Crystal & Case & Functional & Remark & Base-10 logarithm of the per-site net rate in s⁻¹ at 150 °C, assuming no competing reactions & Base-10 logarithm of the per-site net rate in s⁻¹ at 250 °C, assuming no competing reactions & Base-10 logarithm of the per-site net rate in s⁻¹ at 350 °C, assuming no competing reactions \\
\hline
methyl-terminated amorphous SiO$_2$ with residual OH (2.8 Si-CH$_3$ and 1.4 OH per nm²), a model of SiOCH & reaction O-H* + CoCp2 → O-Co(C5H5)* + CpH (CoCp2 = bis(cyclopentadienyl)cobalt) at a full inhibitor layer of (dimethylamino)trimethylsilane (bound by SiMe3(NMe2) + H* → SiC3H9* + C2H7N; 0.7 per nm²), 1.45 nm² supercell, gas pressure 10 Pa & transition-state theory on rev-vdW-DF2//r²SCAN+rVV10 & not checked against measurements; one patch of a glass that a learned potential made; the slab may have a lower form; with estimated vibrations & -14.6 & -11.8 & -9.9 \\